Calculated properties

gallium monoarsenide, Pt interstitial (Pt(i)), charge +1, spin 1/2, about C1 symmetry, nucleus: As with 4 Ga at 2.41 to 2.47 Å, 3.93 Å from the atom with the most spin
functional: r²SCAN on HSE06 geometries
remark: the isotropic part lacks core polarization; in a test radical the isotropic part was over 25% off the all-electron value
isotropic ⁷⁵As hyperfine coupling a: 19.8 MHz
axial ⁷⁵As hyperfine coupling b (A∥ = a + 2b): 11.8 MHz